HSE06@PBE predicts that the LaSi2NbO8 (100) surface (I-4m2, no. 119) (10.3 Å thick layer) has an ionization energy of 8.11 eV.
PBEsol predicts that the KInS2 (11-20) surface (R-3m, no. 166) (7.8 Å thick layer) has a calculated band gap of 2.44 eV.
PBEsol predicts that a (0001) film of CaMg2Sb2 (thickness ~8 Å, Pb replacing the outermost Mg atoms) (remark: doubtful: the gap is so narrow that the bands may be crossed or inverted) has a calculated band gap of 0.05 eV.
r2SCAN+D4 predicts that the In6AsP2Sb3 (10-10) surface (P31m, no. 157) (20.1 Å thick layer) has an ionization energy of 4.70 eV.
PBEsol gives the InAlSb2 (11-20) surface (P3m1, no. 156) (8.9 Å thick layer) a calculated min. direct gap of 1.313 eV.
PBE predicts that the (110) surface of CsCl-type MgRh (Pm-3m) (4.4 Å film) has a ⟨d_NN⟩ of 2.657 Å, a geometric slab thickness excluding atomic radii of 2.867 Å and a smallest interatomic separation of 2.646 Å.
MACE-MPA-0 (machine-learned potential) predicts that the (010) surface of Cs2AuCuO2 (C2/m) (8.7 Å film) has a surface energy γ of 0.21 J/m².
SevenNet-l3i5 (machine-learned potential) gives the HfNbC2 (010) surface (Pmmn, no. 59) (4.6 Å thick layer) a surface energy γ of 1.77 J/m².
PBEsol gives a Fe atom occupying a Cr lattice site in CrCo2Al (Fm-3m, no. 225) (substituted fraction x = 1/8) a density of states N(E) averaged over approximately E_F ± 0.4 eV of 0.841 states/eV per atom, a degree of spin polarisation around E_F of 79.73 %, a net magnetic moment of the simulation cell (spin only) of 26 μ_B and a max. atomic spin moment m_s of 2.729 μ_B.
r2SCAN predicts that ThGeTe (I4/mmm, no. 139) has an average volume per atom of 27.4 Å³/atom.
PBEsol gives Li3AsO4 (Pmn21) an average volume per atom of 10.5 Å³/atom.
LDA gives the neutral Se vacancy (site 2 of 3) in TaMoSSe3 (P3m1, no. 156) (24-atom cell, chemical potentials of the pure elements) (remark: doubtful: it includes the strain energy of another functional's geometry) an E_f of 3.43 eV.
PET-OMAD-S (machine-learned potential) gives GaAlAsSb (R3m, no. 160) an average volume per atom of 25.9 Å³/atom.
LDA predicts that a sheet of 1T-PtSSe (1-layer) (remark: doubtful) has a conduction band minimum below the vacuum level of 5.09 eV.
SevenNet-l3i5 (machine-learned potential) gives the TaNbB2 (010) surface (Amm2, no. 38) (8.2 Å thick layer) a surface energy γ of 3.60 J/m².
PBE predicts that a neutral Sn-on-Cd antisite in Cd2Sn3O8 (C2/m) (26-atom cell) has a mean outward NN displacement Δr around the defect of 0.056 Å and a displacement d_max of the most displaced host atom of 0.129 Å.
PBEsol predicts that TiMo2Co2Si3 (Cmcm, no. 63) has a density of states N(E) averaged over approximately E_F ± 0.4 eV of 0.519 states/eV per atom.
LDA predicts that D022 ZrAl3 (I4/mmm, no. 139) has an average volume per atom of 16.8 Å³/atom.
vdW-DF-cx gives GeSiO4 (C2221) (remark: doubtful: it includes the strain energy of another functional's geometry) a formation energy of -2.06 eV/atom.
LDA gives MnPSe3 (R-3) (remark: not the ground state) a magnetic moment of 0.89 μ_B/atom.
r2SCAN predicts that the CuYOS (11-20) surface (R3m, no. 160) (11.4 Å thick layer) has an ionization energy of 4.01 eV.
When MoC (phase not stated) is measured, the work function is 3.8 eV. rVV10 gives the MoC (10-10) surface (P6_3/mmc, no. 194) (7.6 Å thick layer) an electron work function of 4.80 eV.
r2SCAN+D3(BJ) gives a sheet of In2TeSe (P3m1, no. 156) (1-layer) (remark: doubtful) a conduction band minimum below the vacuum level of 4.33 eV.
r2SCAN predicts that a neutral B interstitial in ZrTi3Si4 (Pm, no. 6) (32-atom cell, chemical potentials of the pure elements) (remark: doubtful: it includes the strain energy of another functional's geometry) has an E_f of 1.01 eV.